Tl₆AtBr₅ (space group C2/m) by r2SCAN shifted to the HSE06 gap+SOC -> n(589 nm) at 45° from the a axis 2.66, refractive index (589 nm, 24° from c) 2.69, refractive index along the b axis at 589 nm 2.70
K2ZrBr4Cl2 (space group C2/m) by r2SCAN+rVV10 shifted to the HSE06 gap -> n(589 nm) at 26° from the a axis 1.89, refractive index (589 nm, 12° from c) 1.95, refractive index along the b axis at 589 nm 1.96
C₁₅H₁₄O₇ (space group P2₁) by r2SCAN+rVV10 shifted to the HSE06 gap -> refractive index at 589 nm for light polarized almost perpendicular to the bc plane 1.66, refractive index (589 nm, 9° from c) 1.67, refractive index along the b axis at 589 nm 1.72
RuKCl₄ (space group P1̄) by r2SCAN+rVV10 shifted to the HSE06 gap -> n(589 nm) at 37° from the a axis 1.95, refractive index (589 nm, 48° from c) 2.06, refractive index n for 589 nm light polarised in a different direction, also at 48° to [001] 2.26
Ra₂PoO (space group P4/nmm) by r2SCAN+rVV10 shifted to the HSE06 gap -> ordinary refractive index at 589 nm 2.55, real part of the refractive index for E ∥ c at 589 nm 2.43
MnCaGe₂O₇ (space group C2) by r2SCAN+U shifted to the HSE06 gap -> n(589 nm) at 38° from the a axis 2.06, refractive index (589 nm, 47° from c) 2.14, refractive index along the b axis at 589 nm 2.15
Sr3LaNb3O12 (space group R3) by r2SCAN shifted to the HSE06 gap -> ordinary refractive index at 589 nm 2.20, real part of the refractive index for E ∥ c at 589 nm 2.05
CdKRb₂Cl₅ (space group Immm) by r2SCAN+rVV10 shifted to the HSE06 gap -> refractive index along the a axis at 589 nm 1.65, refractive index along the b axis at 589 nm 1.63, real part of the refractive index for E ∥ c at 589 nm 1.65
CaO₂Br (space group C2/m) by r2SCAN shifted to the HSE06 gap -> refractive index (589 nm, 4° from c) 1.76, refractive index along the b axis at 589 nm 1.86, refractive index at 589 nm for light polarized almost perpendicular to the bc plane 1.87
IrCoCa₃O₆ (space group C2/c) by r2SCAN+U shifted to the HSE06 gap -> n(589 nm) at 33° from the b axis 1.59, refractive index (589 nm, 48° from c) 1.95, n(589 nm) at 36° from the a axis 2.21
TlAuI₄O₁₂ (space group C2) by r2SCAN shifted to the HSE06 gap -> refractive index along the b axis at 589 nm 2.05, n(589 nm) at 7° from the a axis 2.19, refractive index (589 nm, nearly ⊥ ab plane) 2.28
BeAcBrF₄ (space group C2/m) by r2SCAN shifted to the HSE06 gap -> refractive index along the b axis at 589 nm 1.58, refractive index (589 nm, 14° from c) 1.63, n(589 nm) at 27° from the a axis 1.68
ZnLiKO₂ (space group C2/m) by r2SCAN shifted to the HSE06 gap -> refractive index at 589 nm for light polarized almost perpendicular to the bc plane 1.77, refractive index (589 nm, 5° from c) 1.79, refractive index along the b axis at 589 nm 1.80
C₃H₉SBr (space group P2₁/m) by r2SCAN+rVV10 shifted to the HSE06 gap -> refractive index (589 nm, 36° from c) 1.70, refractive index along the b axis at 589 nm 1.75, n(589 nm) at 33° from the a axis 1.76
GaCaO₂Br (space group C2/m) by r2SCAN shifted to the HSE06 gap -> refractive index at 589 nm normal to the ab plane 1.86, refractive index along the b axis at 589 nm 1.86, refractive index along the a axis at 589 nm 1.90
C₄H₈MgN₂O₈S (space group P1̄) by r2SCAN+rVV10 shifted to the HSE06 gap -> n(589 nm) at 40° from the b axis 1.55, refractive index along the a axis at 589 nm 1.70, refractive index (589 nm, 14° from c) 1.82
Ca2WO5 (space group C2) by r2SCAN shifted to the HSE06 gap -> refractive index along the b axis at 589 nm 1.87, refractive index at 589 nm for light polarized almost perpendicular to the bc plane 1.94, refractive index (589 nm, 8° from c) 1.99
Rb2VO(P2O7) (space group Pnma) by r2SCAN+U shifted to the HSE06 gap -> refractive index along the a axis at 589 nm 1.66, refractive index along the b axis at 589 nm 1.56, real part of the refractive index for E ∥ c at 589 nm 1.59
UAg₂Ba₂Se₅ (space group C2/m) by r2SCAN+rVV10 shifted to the HSE06 gap -> n(589 nm) at 9° from the a axis 2.63, refractive index (589 nm, 49° from c) 2.72, n(589 nm) at 33° from the b axis 2.75
SnRb₂O₂S (space group Cmcm) by r2SCAN shifted to the HSE06 gap -> refractive index along the a axis at 589 nm 1.85, refractive index along the b axis at 589 nm 1.94, real part of the refractive index for E ∥ c at 589 nm 1.89
PuInNiO₆ (space group P3̄1c) by r2SCAN+U shifted to the HSE06 gap -> ordinary refractive index at 589 nm 2.77, real part of the refractive index for E ∥ c at 589 nm 2.56
stannite copper magnesium tin selenide by r2SCAN shifted to the HSE06 gap -> ordinary refractive index at 589 nm 3.00, real part of the refractive index for E ∥ c at 589 nm 3.44
PuLa₃K₄S₈ (space group R3̄m) by r2SCAN+rVV10 shifted to the HSE06 gap -> ordinary refractive index at 589 nm 2.19, real part of the refractive index for E ∥ c at 589 nm 2.03
FrPbCO₃F (space group P6̄m2) by r2SCAN shifted to the HSE06 gap -> ordinary refractive index at 589 nm 1.87, real part of the refractive index for E ∥ c at 589 nm 1.74